DFT (r2SCAN) predicts that Pb₄S₂SeTe (C2/m, no. 12) has a length of lattice vector a of 14.45 angstrom, a b of 4.360 angstrom, a lattice constant c of 7.543 angstrom, a density of 7.798 g/cm3, a mean nearest-neighbor separation of 3.042 angstrom and a β (conventional cell) of 99.93 deg.

DFT (r2SCAN) gives TiScO (P4/nmm, no. 129) a length of lattice vector a of 3.159 angstrom and a lattice constant c of 7.970 angstrom.

DFT (r2SCAN) gives Al substituting for Ga in Ba2PtPdGa6 (R-3m) (1 in 18) a length of lattice vector a of 6.588 angstrom, a lattice constant c of 17.90 angstrom, an average distance from the dopant site to its 6 nearest neighbors of 2.652 angstrom and a volumetric strain based on volume per atom of -0.035 %.

DFT (r2SCAN) predicts that substitutional iron on the rhodium site (FeRh) in RhIr₆Ti (Fm3̄m, no. 225) (1 in 4) has a length of lattice vector a of 7.678 angstrom, an average distance from the dopant site to its 12 nearest neighbors of 2.712 angstrom and a volumetric strain based on volume per atom of -0.238 %.

DFT-PBEsol gives substitutional cadmium on the gallium site (CdGa) (site 5 of 6) in AlGa₆Sb₇ (P1, no. 1) (1 in 12) a length of lattice vector a of 4.339 angstrom, a b of 9.727 angstrom, a lattice constant c of 10.61 angstrom, an average distance from the dopant site to its 4 nearest neighbors of 2.740 angstrom and a volumetric strain based on volume per atom of 0.924 %.

DFT (r2SCAN) gives Ag substituting for Hg (site 2 of 2) in CuHg2GaS4 (I-4) (25% Ag) a length of lattice vector a of 5.659 angstrom, a lattice constant c of 10.82 angstrom, an average distance from the dopant site to its 4 nearest neighbors of 2.527 angstrom and a volumetric strain based on volume per atom of -1.498 %.

r2SCAN+rVV10 gives Pt substituting for Pd in PdGeS3 (C2/m) (25% Pt) a length of lattice vector a of 14.21 angstrom, a b of 3.468 angstrom, a lattice constant c of 9.122 angstrom, an average distance from the dopant site to its 4 nearest neighbors of 2.327 angstrom and a volumetric strain based on volume per atom of 0.154 %.

DFT-PBEsol predicts that P substituting for As in UCu2As2 (P-3m1) (1 in 18) has a length of lattice vector a of 3.993 angstrom, a lattice constant c of 6.463 angstrom, an average distance from the dopant site to its 4 nearest neighbors of 2.323 angstrom and a volumetric strain based on volume per atom of -0.566 %.

DFT-PBEsol gives a (001) slab of Ga₅Au₂ (about 10 Å thick (on the ordered crystal's own axes)) a length of lattice vector a of 6.886 angstrom, a b of 8.151 angstrom, a mean nearest-neighbor separation of 2.564 angstrom and a vertical distance between the top and bottom atoms of 8.065 angstrom.

hybrid DFT (HSE06) gives PbB₂Se₄ (I422, no. 97) a length of lattice vector a of 7.535 angstrom, a lattice constant c of 5.500 angstrom, a density of 5.794 g/cm3, a mean nearest-neighbor separation of 2.225 angstrom and a separation of the closest pair of atoms of 2.062 angstrom.

HSE06+D3 gives AlGeS3 (P-31m) a length of lattice vector a of 6.000 angstrom, a lattice constant c of 6.568 angstrom, a density of 3.176 g/cm3, a mean nearest-neighbor separation of 2.265 angstrom and an average distance from Al to its 6 nearest neighbors of 2.453 angstrom.

hybrid DFT (HSE06) predicts that LuLaO₃ (P6₃/mmc, no. 194) has a length of lattice vector a of 3.807 angstrom, a lattice constant c of 12.89 angstrom, a density of 7.426 g/cm3, a mean nearest-neighbor separation of 2.231 angstrom and a separation of the closest pair of atoms of 2.174 angstrom.

rVV10 predicts that AgSe2O5 (P-1) has a length of lattice vector a of 5.650 angstrom, a b of 6.805 angstrom and a lattice constant c of 7.491 angstrom.

DFT (r2SCAN) predicts that substitutional potassium on the calcium site (KCa) in CaGeO₃ perovskite (Pnma, no. 62) (25% K) has a length of lattice vector a of 5.312 angstrom, a b of 7.467 angstrom, a lattice constant c of 5.312 angstrom, an average distance from the dopant site to its 8 nearest neighbors of 2.638 angstrom and a volumetric strain based on volume per atom of 1.725 %.

DFT (r2SCAN) gives GaInAsSb (P4mm, no. 99) a length of lattice vector a of 3.865 angstrom and a lattice constant c of 6.975 angstrom.

DFT-PBEsol predicts that substitutional tantalum on the lanthanum site (Ta_La) in tetragonal VLaO₄ (I4₁/amd, no. 141) (1 in 6) has a length of lattice vector a of 7.388 angstrom, a lattice constant c of 6.389 angstrom, an average distance from the dopant site to its 8 nearest neighbors of 2.226 angstrom and a volumetric strain based on volume per atom of -2.712 %.

DFT (r2SCAN) gives substitutional arsenic on the tellurium site (AsTe) (site 1 of 3) in Hg₂Cd₂STe₃ (Cm, no. 8) (8.33% As) a length of lattice vector a of 14.95 angstrom, a b of 4.504 angstrom, a lattice constant c of 7.780 angstrom, an average distance from the dopant site to its 4 nearest neighbors of 2.573 angstrom and a volumetric strain based on volume per atom of -1.758 %.

hybrid DFT (HSE06) predicts that Ge substituting for O (site 1 of 4) in CaGa4O7 (C2/c) (1 in 14) has a length of lattice vector a of 14.07 angstrom, a b of 9.568 angstrom, a lattice constant c of 5.517 angstrom, an average distance from the dopant site to its 2 nearest neighbors of 2.219 angstrom and a volumetric strain based on volume per atom of 10.26 %.

DFT (r2SCAN) predicts that As substituting for Sb in Hf5Ga2Sb (Fmmm) (1 in 4) has a length of lattice vector a of 10.06 angstrom, a b of 10.07 angstrom, a lattice constant c of 12.46 angstrom, an average distance from the dopant site to its 10 nearest neighbors of 2.928 angstrom and a volumetric strain based on volume per atom of -1.187 %.

DFT (r2SCAN) gives Si4CGe3 (P-4m2) a length of lattice vector a of 3.701 angstrom and a lattice constant c of 10.58 angstrom.

DFT (r2SCAN) gives AlZn₂NO₂ (Cmc2₁, no. 36) a length of lattice vector a of 9.462 angstrom, a b of 5.530 angstrom and a lattice constant c of 5.169 angstrom.

DFT (r2SCAN) predicts that substitutional tungsten on the silver site (WAg) in 3R-InAgO₂ (1 in 7) has a length of lattice vector a of 3.301 angstrom, a lattice constant c of 19.10 angstrom, an average distance from the dopant site to its 2 nearest neighbors of 1.872 angstrom and a volumetric strain based on volume per atom of 1.845 %.

DFT (r2SCAN) predicts that substitutional carbon on the sulfur site (CS) in α-SnS (1 in 16) has a length of lattice vector a of 10.99 angstrom, a b of 3.880 angstrom, a lattice constant c of 4.668 angstrom, an average distance from the dopant site to its 3 nearest neighbors of 2.188 angstrom and a volumetric strain based on volume per atom of -3.018 %.

DFT (r2SCAN) predicts that GaBa (I4/mmm, no. 139) has a length of lattice vector a of 7.468 angstrom and a lattice constant c of 9.216 angstrom.

DFT (r2SCAN) predicts that Re substituting for In in Nb3In (Pm-3n) (1 in 8) has a length of lattice vector a of 5.289 angstrom, an average distance from the dopant site to its 12 nearest neighbors of 2.888 angstrom and a volumetric strain based on volume per atom of -0.989 %.

DFT (r2SCAN) predicts that substitutional strontium on the barium site (SrBa) in AuBa₂Sb (P4/mmm, no. 123) (25% Sr) has a length of lattice vector a of 5.756 angstrom, a lattice constant c of 4.143 angstrom, an average distance from the dopant site to its 8 nearest neighbors of 3.546 angstrom and a volumetric strain based on volume per atom of -3.174 %.

DFT (r2SCAN) predicts that Be12Au (I4/mmm) has a length of lattice vector a of 7.317 angstrom and a lattice constant c of 4.267 angstrom.

hybrid DFT (HSE06) gives substitutional titanium on the yttrium site (TiY) in double perovskite YBa₂SbO₆ (1 in 4) a length of lattice vector a of 8.348 angstrom, an average distance from the dopant site to its 6 nearest neighbors of 2.123 angstrom and a volumetric strain based on volume per atom of -2.334 %.

DFT-PBEsol gives ordered InAs₀.₄Sb₀.₆ (C2/m, no. 12) a length of lattice vector a of 7.091 angstrom, a b of 4.094 angstrom and a lattice constant c of 17.71 angstrom.

DFT (r2SCAN) gives ordered Cu₃In₀.₅Ga₀.₅ (P6̄m2, no. 187) a length of lattice vector a of 5.316 angstrom and a lattice constant c of 4.253 angstrom.

DFT-PBEsol gives substitutional gallium on the indium site (GaIn) (site 2 of 2) in SnIn₄Ni₁₅ (P4/mmm, no. 123) (25% Ga) a length of lattice vector a of 3.661 angstrom, a lattice constant c of 18.17 angstrom, an average distance from the dopant site to its 12 nearest neighbors of 2.507 angstrom and a volumetric strain based on volume per atom of -2.390 %.

hybrid DFT (HSE06) predicts that substitutional platinum on the magnesium site (PtMg) (site 2 of 2) in Mg₂SiO₄ (P3̄m1, no. 164) (1 in 12) has a length of lattice vector a of 5.973 angstrom, a lattice constant c of 4.820 angstrom, an average distance from the dopant site to its 6 nearest neighbors of 2.238 angstrom and a volumetric strain based on volume per atom of 1.943 %.